Calculated properties

Crystal; Symmetry; System; Functional; Remark; Result
4H-SiC; P63mc; interstitial O next to interstitial O, 4H polytype, charge -1, spin 1/2, about C1 symmetry, nucleus: C with 4 Si at 1.87 to 1.92 Å, 4.56 Å from the atom with the most spin; r2SCAN on HSE06 geometries; "this charge is never the stable one; in a test radical the isotropic part was over 25% off the all-electron value"; "isotropic ¹³C hyperfine coupling a 24.5 MHz; axial ¹³C hyperfine coupling b (A∥ = a + 2b) 6.96 MHz"
C; Fd-3m; Cu on C's site, charge -1, spin 1, about C2v symmetry, nucleus: C with 4 C at 1.53 to 1.55 Å, 3.93 Å from the atom with the most spin, mean of 2 alike; PBEsol on HSE06 geometries; -; "isotropic ¹³C hyperfine coupling a 13.1 MHz; axial ¹³C hyperfine coupling b (A∥ = a + 2b) 1.90 MHz; net spin on the atom (in its Voronoi cell) 0.029 electrons"